Calculated properties

According to OFR2, Zr3NbMg2C2 (P-3m1) (P3m1 order with 0% unlike pairs) (remark: doubtful: it includes the strain energy of another functional's geometry) has an energy per atom referenced to the P3m1-ordered phase with 17% unlike pairs of 0.656 meV/atom.